Task: estimate the DFT-PBEsol result for the (100) surface of Ni3Fe in I4/mmm (3.5 Å film).
Answer: ⟨d<sub>NN</sub>⟩ 2.372 Å, distance between the top and bottom atomic planes of the slab 1.660 Å and shortest interatomic contact 2.370 Å